Compound; Space group; Theory; Result
MnFe3; P4/mmm; r2SCAN meta-GGA; total magnetic moment per atom 0.00 μB per atom
Ca2ScPuO6; P21/c; r2SCAN meta-GGA; "m*_DOS (electrons) 21 m₀; electron effective density of states (Nc) at 300 K 2.4e+21 cm^-3; energy offset of the next same-spin conduction band 0.00 eV; energy distance to the bottom of the conduction band of opposite spin 0.39 eV; hole mass 7.4 m₀; DOS effective mass m*_DOS (holes) 6.7 m₀"
GeIn₇O₈Pt; F4̄3m, no. 216; r2SCAN meta-GGA; "plasma energy 1.51 eV; vF,rms 2.70 ×10⁵ m/s; ρ0λ product 59.0 ×10⁻¹⁶ Ω m²"
HfTi2Ni; P4/mmm; r2SCAN meta-GGA; "ratio of absorption cross-section to particle volume for a small sphere suspended in water at wavelengths of 400 to 700 nm 15 μm²/μm³; ratio of absorption cross-section to particle volume for a small sphere suspended in water at wavelengths of 700 to 1350 nm 4.3 μm²/μm³"